Calculated properties

Task: estimate the r2SCAN (on a learned potential's structures, which DFT didn't relax again where its forces were small, with any size correction from that potential's own relaxations) result for Rb2Se2 [P-62m] (ion: Rb, by: vacancy, directions: 1).
Answer: V_Rb hopping barrier E_mig for the easiest percolating pathway 0.35 eV